DFT results

Task: estimate the BEEF-vdW result for Sc3S4 (I4/mmm) (+1.6% biaxial strain in the (100) plane).
Answer: average volume per atom 20.5 Å^3/atom

Q: What does PBEsol give for ordered RhIn0.2Al0.8 (P4/mmm)?
A: The bulk modulus B is 201 GPa.

Task: estimate the HSE06 result for CaMgZn2Al (I-4m2).
Answer: electronic density of states near the Fermi level (within about 0.2 eV) 0.408 states/eV per atom

Task: estimate the WC result for ordered Cd0.75Zn0.25S (P-43m).
Answer: average volume per atom 23.0 Å^3/atom